Computed values

Compound, Space group, Theory, Remark, Net moment [μB/atom]
tetragonal PtSnO4, I4_1md, r2SCAN, -, 0.0
tetragonal Mg5Ni3Mn4O7, P4/mmm, r2SCAN, the magnetic order is undecided, 1.0
tetragonal Ca3UN4, I4/mmm, r2SCAN, -, 0.0
orthorhombic LaRhSb, Pnma, r2SCAN+rVV10, -, 0.0
rhombohedral Mg2NCl, R-3m, r2SCAN, -, 0.0
CsNaO, R-3m, rev-vdW-DF2, -, 0.0
monoclinic CsAu3S2, C2, HSEsol, -, 0.0
SrNb2O6, Pmm2, r2SCAN, -, 0.0
orthorhombic EuRhGa2, Cmcm, r2SCAN, the magnetic order is undecided, 1.7
Rb2ZrO3, P-62m, r2SCAN+rVV10, -, 0.0
rhombohedral CsTl4F5, R-3m, HSE06, -, 0.0
LiTi2S4, P-3m1, r2SCAN, -, 0.1